At the r²SCAN level, hexagonal ZrBe5 (P6/mmm) shows a ΔEf of -0.26 eV per atom.
At the r²SCAN level, tetragonal InGa2Sn2 (I4/mmm) shows a ΔEf of 0.13 eV per atom.
At the r²SCAN level, monoclinic Rb3(O2)F5 (Cc) shows a ΔEf of -1.76 eV per atom.
At the r²SCAN level, orthorhombic SrZn2Ga5 (Immm) shows a ΔEf of -0.22 eV per atom.
At the r2SCAN+U+rVV10 level, tetragonal MnSn2Cl6 (P42/mnm) shows a ΔEf of -1.24 eV per atom.
According to r²SCAN, tetragonal V3WRu2 (P4/mmm) has a ΔEf of -0.27 eV per atom.
According to r²SCAN, rhombohedral Am3CmZr4O14 (R-3m) has a ΔEf of -3.57 eV per atom.
At the r²SCAN level, monoclinic Ba2Ti3Ru4O18 (P21/c) shows a ΔEf of -2.23 eV per atom.